- amorphous HfO2 with 6.7 OH per nm², reaction MoO2Br2 → MoO2Br* + Br*, 1.19 nm² cell: r2SCAN+rVV10 (remark: one patch of a glass that a learned potential made; other bonds change too) length of the Mo-O bond created by the reaction, measured in the product 1.80 Å, length of the Br-Hf bond created by the reaction, measured in the product 2.97 Å
- bare rutile TiO2(110), reaction MoO2Cl2 → MoO2Cl* + Cl* (dissociative adsorption), in-plane supercell area 1.15 nm²: r2SCAN+rVV10 (remark: sensitive to the slab's thickness) Mo-O internuclear distance across the new bond in the optimized product structure 1.81 Å, Cl-Ti internuclear distance across the new bond in the optimized product structure 2.22 Å
- hydroxylated ZrO₂(1̄11) in the monoclinic phase, with 4.5 bridging OH/nm², reaction MoOCl4 → MoOCl3* + Cl*, in-plane cell area 1.33 nm²: r2SCAN+rVV10 (remark: other bonds change too) length of the Mo-O bond created by the reaction, measured in the product 1.77 Å, length of the Cl-Zr bond created by the reaction, measured in the product 2.56 Å
- α-cristobalite SiO₂(101) surface with a single-silanol density of 4.9 nm⁻², reaction O-SiMe3* + MoO2Cl2 → O-MoO2Cl* + SiMe3Cl (inhibitor's displacement; following O-H* + SiMe3(NMe2) → O-SiMe3* + HNMe2; the grafted Si is bonded to one O of the surface), in-plane supercell area 1.63 nm²: r2SCAN+rVV10 Mo-O internuclear distance across the new bond in the optimized product structure 1.86 Å
- amorphous Ta2O5 with 4.7 OH per nm², reaction MoOF4 → MoOF3* + F*, 1.27 nm² cell: r2SCAN+rVV10 (remark: one patch of a glass that a learned potential made; the slab has a lower form) length of the Mo-O bond created by the reaction, measured in the product 1.88 Å, length of the F-Ta bond created by the reaction, measured in the product 1.92 Å
- amorphous Al₂O₃ surface with an OH density of 7.2 nm⁻², reaction O-H* + MoOF4 → O-MoOF3* + HF, in-plane cell area 1.11 nm²: r2SCAN+rVV10 (remark: one patch of a glass that a learned potential made; other bonds change too; the slab has a lower form) length of the Mo-O bond created by the reaction, measured in the product 1.77 Å
- TiN(111), with a full layer of O in the places of the next N, and H on one O in three, reaction O-H* + Mo(MeCp)(CO)2(NO) → O-Mo(CO)2(NO)* + MeCpH (Mo(MeCp)(CO)2(NO) = dicarbonyl(methylcyclopentadienyl)(nitrosyl)molybdenum), 0.93 nm² cell: r2SCAN+rVV10 length of the Mo-O bond created by the reaction, measured in the product 2.27 Å